Computed values

monoclinic HfO₂, C_O-In_Hf, charge 0, spin 1/2, on the O site with 3 Hf at a mean 2.08 Å, about C1 symmetry, nucleus: O with 3 Hf at 2.05 to 2.10 Å, 2.82 Å from the atom with the most spin; r2SCAN on HSE06 geometries (remark: in a test radical the isotropic part was over 25% off the all-electron value); isotropic hyperfine parameter a for ¹⁷O: -9.48 MHz; anisotropic ¹⁷O hyperfine coupling constant b (A∥ = a + 2b): -3.69 MHz
(110)-oriented W surface carrying 50% of a monolayer of O in threefold hollows with 2×1 ordering, reaction ZnEt2 → ZnEt* + Et* (dissociative adsorption), 1.13 nm² surface cell; r2SCAN+rVV10; ZPE correction to the adsorption energy of the unreacted adsorbed state: 0.01 eV; change in the product's energy relative to the separated reactants on including ZPE: 0.03 eV